Relaxed structures from a DFT study of the reaction O-SbCl2* + H → O-SbCl* + HCl (ligand's removal by a hydrogen atom; following O-H* + SbCl3 → O-SbCl2* + HCl; the grafted Sb is bonded to one O of the surface) on α-cristobalite SiO2(101) with 4.9 single silanols per nm²

They can include metastable forms and reference structures, such as a clean host or a free molecule. Learned potentials proposed many of the starting structures, and made any amorphous part.

A slab (ClH15O64SbSi32, net moment 1 μB), relaxed in r2SCAN+rVV10 with the first 40 atoms held:
113
Lattice="12.8567 0 0 -2.0524 12.6918 0 0 0 25" pbc="T T F"
H 7.08 2.814 6
H 3.353 5.987 6
H -0.375 9.16 6
H 8.755 12.333 6
H 1.73 0.184 6.474
H 10.859 3.357 6.474
H 7.132 6.53 6.474
H 3.405 9.703 6.474
O 5.86 1.102 7.332
O 2.133 4.275 7.332
O 11.262 7.448 7.332
O 7.535 10.621 7.332
Si 6.589 2.542 7.355
Si 2.862 5.715 7.355
Si -0.866 8.888 7.355
Si 8.264 12.061 7.355
Si 2.254 0.294 7.843
O 9.266 0.518 7.774
Si 11.383 3.467 7.843
O 5.539 3.691 7.774
Si 7.656 6.64 7.843
O 1.812 6.864 7.774
Si 3.929 9.813 7.843
O 10.942 10.037 7.774
O 0 2.816 7.898
O 9.129 5.989 7.898
O 5.402 9.162 7.898
O 1.675 12.335 7.898
Si 5.232 0.017 8.345
O 2.383 1.84 8.29
Si 1.505 3.19 8.345
O 11.512 5.013 8.29
Si 10.634 6.363 8.345
O 7.785 8.186 8.29
Si 6.907 9.536 8.345
O 4.058 11.358 8.29
O 7.806 2.577 8.414
O 4.078 5.75 8.414
O 0.351 8.923 8.414
O 9.48 12.096 8.414
Si 10.775 11.236 8.849
Si 9.105 1.718 8.853
O 10.409 2.672 8.865
Si 5.381 4.895 8.85
O 6.681 5.851 8.862
Si 1.651 8.066 8.854
O 2.953 9.022 8.863
O -0.776 12.19 8.867
O 5.23 0.648 9.835
O 1.518 3.8 9.839
O 10.67 7.01 9.82
O 6.948 10.191 9.815
O 8.907 1.142 10.35
O 10.533 10.648 10.331
O 5.212 4.33 10.352
O 1.474 7.488 10.353
O 9.287 5.292 11.229
O 5.492 8.514 11.199
Si 4.593 0.424 11.303
O 0.094 2.164 11.341
Si 0.887 3.577 11.303
Si 10.018 6.736 11.264
Si 6.28 9.927 11.251
O 1.738 11.71 11.294
O -0.127 4.792 11.63
O 8.962 7.908 11.609
O 5.258 11.123 11.597
O 3.608 1.646 11.679
Si 9.414 1.317 11.878
Si 5.722 4.556 11.874
Si 1.964 7.706 11.882
Si 11.064 10.804 11.851
O -0.321 10.165 11.975
O 10.882 0.675 12.072
O 7.19 3.933 12.108
O 3.44 7.096 12.119
O 5.841 6.124 12.246
O 9.548 2.875 12.281
O 2.077 9.271 12.258
O -1.661 12.361 12.266
O 5.781 0.415 12.405
Si 12.421 1.05 12.389
O 2.061 3.621 12.411
Si 8.741 4.27 12.37
O 11.18 6.786 12.389
Si 4.984 7.486 12.351
O 7.441 9.929 12.378
Si 1.185 10.616 12.359
Si 8.745 9.045 12.744
O 8.371 0.536 12.839
Si 3.409 2.807 12.801
O 4.677 3.801 12.837
Si -0.354 5.933 12.758
O 0.923 6.919 12.84
O 10.036 10.017 12.825
Si 5.043 12.237 12.752
O 8.961 4.965 13.829
O 5.204 8.202 13.803
O 1.238 11.232 13.835
O -0.191 1.689 13.871
H 9.863 4.924 14.176
O -0.715 5.247 14.192
H 6.104 8.149 14.155
O 8.375 8.342 14.166
H 4.975 10.549 14.215
O 4.757 11.49 14.176
O 3.276 2.212 14.298
H 8.748 7.471 14.339
H -0.196 4.488 14.471
H -0.07 1.068 14.598
H 2.432 1.845 14.583
Sb 1.983 11.937 15.485
Cl 1.857 0.001 16.197

A slab (ClH15O64SbSi32, net moment 1 μB), relaxed in r2SCAN+rVV10 with the first 40 atoms held:
113
Lattice="12.8567 0 0 -2.0524 12.6918 0 0 0 25" pbc="T T F"
H 7.08 2.814 6
H 3.353 5.987 6
H -0.375 9.16 6
H 8.755 12.333 6
H 1.73 0.184 6.474
H 10.859 3.357 6.474
H 7.132 6.53 6.474
H 3.405 9.703 6.474
O 5.86 1.102 7.332
O 2.133 4.275 7.332
O 11.262 7.448 7.332
O 7.535 10.621 7.332
Si 6.589 2.542 7.355
Si 2.862 5.715 7.355
Si -0.866 8.888 7.355
Si 8.264 12.061 7.355
Si 2.254 0.294 7.843
O 9.266 0.518 7.774
Si 11.383 3.467 7.843
O 5.539 3.691 7.774
Si 7.656 6.64 7.843
O 1.812 6.864 7.774
Si 3.929 9.813 7.843
O 10.942 10.037 7.774
O 0 2.816 7.898
O 9.129 5.989 7.898
O 5.402 9.162 7.898
O 1.675 12.335 7.898
Si 5.232 0.017 8.345
O 2.383 1.84 8.29
Si 1.505 3.19 8.345
O 11.512 5.013 8.29
Si 10.634 6.363 8.345
O 7.785 8.186 8.29
Si 6.907 9.536 8.345
O 4.058 11.358 8.29
O 7.806 2.577 8.414
O 4.078 5.75 8.414
O 0.351 8.923 8.414
O 9.48 12.096 8.414
Si 9.106 1.72 8.847
Si 10.773 11.236 8.847
O 10.41 2.674 8.865
Si 5.379 4.892 8.855
O 6.681 5.847 8.864
Si 1.651 8.067 8.858
O 2.955 9.02 8.862
O -0.778 12.189 8.867
O 5.259 0.635 9.84
O 1.517 3.809 9.835
O 10.675 7.013 9.818
O 6.941 10.179 9.821
O 8.914 1.144 10.341
O 10.509 10.649 10.326
O 5.201 4.321 10.358
O 1.469 7.518 10.367
O 9.27 5.299 11.208
O 5.52 8.488 11.23
Si 4.617 0.374 11.299
O 0.135 2.144 11.335
Si 0.901 3.572 11.302
Si 10.015 6.735 11.256
Si 6.289 9.912 11.267
O 1.75 11.669 11.252
O 8.965 7.908 11.606
O 5.267 11.109 11.614
O 3.624 1.6 11.658
O -0.121 4.77 11.655
Si 11.054 10.795 11.84
Si 9.414 1.336 11.865
Si 5.71 4.522 11.885
Si 1.958 7.724 11.902
O -0.331 10.153 11.93
O 10.879 0.683 12.075
O 7.19 3.917 12.1
O 3.431 7.106 12.118
O 9.568 2.895 12.26
O 5.806 6.084 12.276
O 2.054 9.28 12.323
O -1.67 12.353 12.261
O 5.772 0.34 12.433
Si 12.422 1.044 12.37
O 2.088 3.602 12.397
Si 8.737 4.277 12.354
O 11.173 6.767 12.384
Si 4.979 7.468 12.376
O 7.461 9.93 12.381
Si 1.158 10.627 12.351
O 8.362 0.584 12.822
Si 3.411 2.747 12.781
Si -0.356 5.93 12.764
O 0.92 6.912 12.844
Si 8.753 9.037 12.75
O 10.046 10.008 12.833
Si 5.083 12.222 12.781
O 4.694 3.719 12.855
O 8.955 4.975 13.812
O 5.174 8.162 13.833
O 1.12 11.346 13.784
O -0.192 1.7 13.857
O 3.152 2.082 14.25
H 9.859 4.946 14.155
O -0.728 5.266 14.206
H 6.074 8.191 14.183
O 8.399 8.323 14.169
O 5.005 11.536 14.241
H 8.725 7.427 14.307
H 4.749 10.61 14.329
H 2.215 1.927 14.422
H -0.147 4.58 14.545
H 12.248 1.243 14.592
Sb 1.941 11.938 15.457
Cl 2.771 9.792 16.028
